Simulation summary

antifluorite dilithium sulfide in Fm-3m, (110) surface, 4.0 Å thin film
functional: HSE06@PBE
ionization potential (IP): 5.93 eV

CoAg3Ti2Al2 intermetallic in C222
functional: LDA
R(589 nm): 52.18 %
index of refraction at 589 nm: 3.164
extinction coefficient at 589 nm: 3.021
index of refraction at 193 nm: 1.330
extinction coefficient at 193 nm: 2.185

thallium chromium osmium oxide (TlCrOsO6) in P312, (11-20) surface, 5.1 Å thin film
functional: EV93
ionization potential (IP): 5.71 eV

hafnium platinum sulfide (Hf2PtS6) in C2/m
functional: r2SCAN+D3(BJ)
mean Hf–neighbor distance (6 nearest neighbors): 2.530 angstrom